{"compound": "bare (110) surface of rutile TiO2", "system": "recoil ejection of O from the surface, highest-lying O (2 O-Ti bonds to the surface) kicked 50° from the outward normal at a random open azimuth, 1.15 nm² in-plane cell, 0 K", "method": "r2SCAN molecular dynamics", "remark": "not checked against measurements; from the kinematics of one elastic head-on hit from behind, so not a sputtering threshold", "kinematic minimum of the He ion energy for producing the threshold recoil [eV]": 16.9, "kinematic minimum of the Ne ion energy for producing the threshold recoil [eV]": 11.0, "kinematic minimum of the Ar ion energy for producing the threshold recoil [eV]": 13.2, "kinematic minimum of the Kr ion energy for producing the threshold recoil [eV]": 20.1, "kinematic minimum of the Xe ion energy for producing the threshold recoil [eV]": 27.9, "electron beam energy at the knock-on threshold [keV]": 73.5}